When the (11-20) surface plane of SrPdF6 (space group R-3m) (14.5 Å thin film) is calculated with r²SCAN, the calculated band gap is 2.24 eV.

When the (100) surface of ZnSeF (space group C2) (17.0 Å film) is calculated with r²SCAN, the calculated band gap is 1.31 eV.